Computed values

HSE06 on r²SCAN geometries run on amorphous In-Ga-Zn oxide (In:Ga:Zn = 1:1:2), Zn atom (bonded to 4 O at 1.90 to 2.01 Å), defect-free, quenched sample 7 (remark: such values missed their lab check; a learned potential made the glass) finished: QCC C_Q for Zn-67 = 13.3 MHz
HSE06 on r²SCAN geometries run on amorphous Ga-Zn oxide (Ga:Zn = 1:5), Zn atom (bonded to 4 O; 3.93 Å from the defect) at an O vacancy holding one H (charge +1; as H on metal; the missing O was bonded to 1 Ga and 2 Zn; nearest metals Zn at 1.7 Å, Zn at 1.9 Å, Ga at 2.4 Å, Zn at 2.8 Å and Zn at 2.8 Å) (remark: such values missed their lab check; a learned potential made the glass) finished: QCC C_Q for Zn-67 = 34.3 MHz
r²SCAN run on gallium zinc oxide (amorphous, 1 Ga per 1 Zn), Zn atom (bonded to 4 O at 1.88 to 2.07 Å), quenched sample no. 8, free of defects (remark: such values missed their lab check; a learned potential made the glass) finished: QCC C_Q for Zn-67 = 25.4 MHz, electric field gradient asymmetry parameter = 0.43
r²SCAN run on indium zinc oxide (amorphous, 1 In per 2 Zn), Zn atom (bonded to 4 O; 2.91 Å from the defect) at an O vacancy (charge +2; the missing O was bonded to 1 In and 3 Zn; nearest metals Zn at 2.1 Å, Zn at 2.3 Å, In at 2.6 Å, Zn at 2.9 Å and Zn at 2.9 Å) (remark: such values missed their lab check; a learned potential made the glass) finished: QCC C_Q for Zn-67 = 35.6 MHz, electric field gradient asymmetry parameter = 0.01
HSE06 on r²SCAN geometries run on In-Ga-Zn oxide (amorphous, 5:1:6 metal atomic ratio), Zn atom (bonded to 4 O; 2.43 Å from the defect) at interstitial H (charge -1; as a hydroxyl; nearest metals Zn at 2.4 Å, Zn at 2.4 Å, In at 2.6 Å, In at 2.7 Å and Ga at 3.1 Å) (remark: such values missed their lab check; a learned potential made the glass; it may ionize in a larger cell; metals trap two of the electrons, and in HSE06 such forms are almost never as stable as charge +1) finished: QCC C_Q for Zn-67 = -16.9 MHz
r²SCAN run on amorphous In-Ga-Zn oxide (In:Ga:Zn = 1:3:6), Zn atom (bonded to 3 O; to 4 O without the defect; 2.57 Å from the defect) at an O vacancy (charge 0; the missing O was bonded to 1 Ga and 3 Zn; nearest metals Zn at 1.4 Å, Ga at 1.6 Å, Zn at 2.4 Å, Zn at 2.6 Å and Zn at 3.3 Å) (remark: such values missed their lab check; a learned potential made the glass; includes a lasting rearrangement of the glass) finished: QCC C_Q for Zn-67 = 36.9 MHz, electric field gradient asymmetry parameter = 0.78
r²SCAN run on amorphous Ga-Zn oxide (Ga:Zn = 5:1), Zn atom (bonded to 4 O at 1.93 to 2.07 Å), defect-free, quenched sample 4 (remark: such values missed their lab check; a learned potential made the glass) finished: QCC C_Q for Zn-67 = 20.4 MHz, electric field gradient asymmetry parameter = 0.79
r²SCAN run on In-Ga-Zn oxide (amorphous, 1:3:2 metal atomic ratio), Zn atom (bonded to 4 O; 3.65 Å from the defect) at an O vacancy (charge +2; the missing O was bonded to 3 Ga; nearest metals Ga at 1.9 Å, Ga at 2.1 Å, Ga at 2.4 Å, Ga at 3.3 Å and Ga at 3.3 Å) (remark: such values missed their lab check; a learned potential made the glass; includes a lasting rearrangement of the glass) finished: QCC C_Q for Zn-67 = 19.7 MHz, electric field gradient asymmetry parameter = 0.52